{"compound": "K2SiBr6", "space_group": "I4/m", "method": "PET-OMat-S+D3(BJ) (machine-learned potential)", "incompressibility [GPa]": 16}
{"compound": "NbV5C3", "space_group": "P31m", "method": "PET-OMAD-S (machine-learned potential)", "incompressibility [GPa]": 211}